According to DFT (r2SCAN), a Cuᵢ center in Zn₃N₂ [Ia3̄] (remark: may include the filling of a band, with the framework broken) has a binding energy of a single interstitial Cu atom of -2.24 eV.